First-principles data

| compound | space group | method | remark | energy of mixing ΔE_mix (reference states: Al₂PAs and Al₂SbAs, both in space group P3m1) [meV atom⁻¹] |
|---|---|---|---|---|
| Al6SbP2As3 | P31m | PBE+D3(BJ) | doubtful: it includes the strain energy of another functional's geometry | -6.371 |